Substitutional Ir on the Ti site (IrTi) in orthorhombic perovskite barium metatitanate (1 in 6) was studied in vdW-DF-C09, where its total spin moment m_s of the cell equals 1 Bohr magnetons and its maximum site-projected spin moment equals 0.514 Bohr magnetons.

Within rSCAN, substitutional Pb on the Ga site (PbGa) (next to 4 P) in rhombohedral Ga3Al4P6As [R3m] (1 in 9) (remark: doubtful) is found to have a total spin moment m_s of the cell of 0.250 Bohr magnetons and a maximum site-projected spin moment of 0.027 Bohr magnetons.

Within DFT-LDA, substitutional Se on the Cl site (SeCl) (site 3 of 3) in orthorhombic Zn2Cl3Br [Pmm2] (1 in 12) is found to have a total spin moment m_s of the cell of 0.999 Bohr magnetons and a maximum site-projected spin moment of 0.357 Bohr magnetons.

Within r²SCAN, substitutional Cu on the Ir site (CuIr) (4-fold site) in tetragonal magnesium manganese iridium boride Mg2MnIr5B2 [P4/mbm] (1 in 20) (remark: not the ground state; doubtful) is found to have a total spin moment m_s of the cell of 14.02 Bohr magnetons.

Within GGA-PBEsol, substitutional Te on the Br site (TeBr) (5-fold site) in tetragonal potassium nickel bromide K2NiBr5 [I4mm] (1 in 20) is found to have a total spin moment m_s of the cell of 3 Bohr magnetons and a maximum site-projected spin moment of 0.691 Bohr magnetons.

Within GGA-PBEsol, a neutral vacancy on the O sublattice (VO) (next to 1 Hf and 2 Ti) in monoclinic Hf2TiGeO8 [P2/m] (24-atom cell) (remark: doubtful: the moment doesn't fit the electron count, so bands are partly filled on this k-mesh) is found to have a total spin moment m_s of the cell of 1.68 Bohr magnetons and a maximum site-projected spin moment of 0.396 Bohr magnetons.

As substituting for S (5-fold site) in LaYS3 [P21/m] (1 in 24) was studied in optB88-vdW, where its total spin moment m_s of the cell equals 0.998 Bohr magnetons.

Fe substituting for Mo (next to 4 Mo and 4 W) in WMo3 [Fm-3m] (8.33% Fe) was studied in r²SCAN (remark: doubtful: the moment doesn't fit the electron count, so bands are partly filled on this k-mesh), where its total spin moment m_s of the cell equals 2.949 Bohr magnetons and its maximum site-projected spin moment equals 2.782 Bohr magnetons.